Calculated properties

Compound  Space group  Functional  Remark  Calculated Eg [eV]
Sn2TeSe  Pmc21  HSE06  -  0.83
CoBO3  C2/c  HSE06  -  3.51
GaRh3S6  P21  HSE06  -  1.49
W2SiTeSe5  P2  HSE06  -  1.88
CuGaAl  F-43m  r2SCAN  -  0.00
Mg3Zn9As8  I212121  r2SCAN+rVV10  -  0.86
HgZnTe2  Pna21  HSE06  -  1.02
RuCd2Sb  P42/mnm  HSE06  -  0.00
Ag2ZnSnS4  Pc  HSE06  -  1.77
Nd2Zr3O9  P-1  HSEsol  4f levels left out  5.22
CrIr2V3O12  Cmmm  r2SCAN+U  -  0.00
CdZnP4  Pc  HSEsol  -  2.10